| Crystal | Space group | Theory | Result |
|---|---|---|---|
| CaY6ThC10 | Pm, monoclinic | DFT-r2SCAN | B_0 100 GPa |
| La2MgO2Se2 | P42/nmc, tetragonal | DFT-HSE06 | calculated bandgap 3.54 eV |